compound, space group, case, method, remark, result
VNi2Al3, P4/mmm, "(110) surface, 5.9 Å film", DFT-r2SCAN, doubtful, density of states within about 0.2 eV of the Fermi level 0.382 states/eV per atom; spin polarisation near the Fermi level 10.40 %; largest spin moment on one atom 2.155 μB
CaIr4Si2, P42/mnm, "(001) surface, 7.6 Å film", DFT-r2SCAN, -, density of states within about 0.2 eV of the Fermi level 0.740 states/eV per atom
As1 Sc2(100) surface, P4/nmm, film 11.8 angstroms in thickness, r²SCAN+SOC, -, density of states within about 0.2 eV of the Fermi level 1.014 states/eV per atom
Pd2 Si1 Y1(100) surface, Pnma, film 7.3 angstroms in thickness, DFT-HSE06, -, density of states within about 0.2 eV of the Fermi level 0.640 states/eV per atom